[HSEsol] PdCu4 (C2/m): N(E) within ~0.4 eV of EF = 0.235 states/eV per atom
[PBEsol] tetragonal GaAlNi12Fe2 (No. 139): V/N = 10.8 Å3/atom
[HSE06] AlMn, slab model of the (100) surface, ca. 8 Å thick, in the ordered crystal's own setting, outermost Al sites occupied by Sn (remark: doubtful): work function Φ = 4.34 eV
[r²SCAN] MgYAl4 (P-3m1), (10-10) surface, 14.3 Å film: average nearest-neighbor distance = 2.828 Å, distance between the top and bottom atomic planes of the slab = 12.93 Å, shortest nearest-neighbor distance = 2.603 Å